DFT results

We ran r²SCAN+rVV10 on C12H16FNO5 (P21) and found that its calculated band gap is 3.82 eV.